Calculated properties

rev-vdW-DF2 predicts that Cu substituting for Ag in RhPtAg (space group P4/nmm) (12.5% Cu) has an average DOS within approximately ±0.4 eV of the Fermi level of 0.963 states/eV per atom.
DFT-r2SCAN gives a neutral Cu interstitial in RbK5As2 (space group P3m1) (24-atom cell, from the pure elements) an E_f of 1.63 eV.